Calculated properties

compound & case & theory & normal stress σ at a strain of 15.75% [GPa] \\
\hline
fcc-Cu Σ5 (310)/[001] STGB & 40-site bicrystal, 3.6 Å wide at its narrowest, GBs every 12 Å, 520 eV basis cutoff, strained along the GB normal at 0 K with lateral lattice constants fixed, ε = 0 at the pristine bicrystal length, positive = tensile & r2SCAN & 17.6 \\